Simulation summary

| Crystal | Theory | Remark | Result |
|---|---|---|---|
| one Ne atom on free-standing graphene with a divacancy | transition-state theory on RPBE-D3(0) on r2SCAN+rVV10 geometries | not checked against measurements; rough, by a factor of ten or more; no tunnelling | log10 of the rate of crossing the barrier through the sheet in s⁻¹ (per opening, from the gas at 1 bar, 25 °C) -101.8; log10 of the rate of crossing the barrier through the sheet in s⁻¹ (per opening, from the gas at 1 bar, 400 °C) -41.8 |
| one He atom on free-standing monolayer h-BN with a four-atom hole (one N and its three neighbours) whose 6 rim atoms each carry one H | transition-state theory on RPBE-D3(0) on r2SCAN+rVV10 geometries | not checked against measurements; rough, by a factor of ten or more; no tunnelling | log10 of the rate of crossing the barrier through the sheet in s⁻¹ (per opening, from the gas at 1 bar, 25 °C) 2.7; log10 of the rate of crossing the barrier through the sheet in s⁻¹ (per opening, from the gas at 1 bar, 400 °C) 5.2 |
| one CO molecule on free-standing monolayer h-BN with a six-atom hole (one ring) whose 6 rim atoms each carry one H | transition-state theory on HSE06-D3(BJ) on r2SCAN+rVV10 geometries | not checked against measurements; rough, by a factor of ten or more; no tunnelling | log10 of the rate of crossing the barrier through the sheet in s⁻¹ (per opening, from the gas at 1 bar, 25 °C) -20.3; log10 of the rate of crossing the barrier through the sheet in s⁻¹ (per opening, from the gas at 1 bar, 400 °C) -6.1 |
| isolated Cl atom on a freestanding graphene monolayer with a single C vacancy defect | transition-state theory on HSE06-D3(BJ) on r2SCAN+rVV10 geometries | not checked against measurements; the atom probably desorbs more easily than it passes; rough, by a factor of ten or more; no tunnelling | log10 of the rate of crossing the barrier through the sheet in s⁻¹ (from where it lands, 25 °C) -54.3; log10 of the rate of crossing the barrier through the sheet in s⁻¹ (from where it lands, 400 °C) -17.3 |